Simulation summary

formula, symmetry, system, method, remark, total spin moment ms of the cell [μB], largest on-site spin moment [μB]
tetragonal HfO8Si2Zr, "I-4m2, tetragonal", "Al_Si (site 1 of 2), 1 in 6", r²SCAN, -, 0.914, 0.105
HgZnS2, P3m1, "neutral Hg vacancy, 36-atom cell", GGA-PBEsol, doubtful, 0.433, 0.036